Calculations on a sheet of GaS (+3% uniaxial strain in its plane, at right angles to a shortest lattice vector) with PET-OMAD-S (machine-learned potential) yield a minimum optical phonon frequency ω_min at the Γ point (imaginary modes negative) of 66.00 cm-1. Calculations on LuVO4 (space group P21, No. 4) with GGA-PBE (remark: doubtful) yield an effective mass of electrons of 2.21 m0.